Computed values

r²SCAN gives monoclinic La2InS4Cl [C2/m] a hole effective mass (harmonic mean over directions) of 0.575 mₑ and a highest zone-center phonon frequency of the computed cell of 291.2 cm⁻¹.